Computed values

CaIn2S3O (space group Cm) by DFT-PBEsol => average distance from the In site to its 6 nearest neighbors 2.534 Å
InAl3Mg2O8 (space group Cm, monoclinic) by DFT-r2SCAN => average distance from the In site to its 6 nearest neighbors 2.148 Å
BiInS2 (space group P2/c, monoclinic) by DFT-PBEsol => average distance from the In site to its 6 nearest neighbors 2.597 Å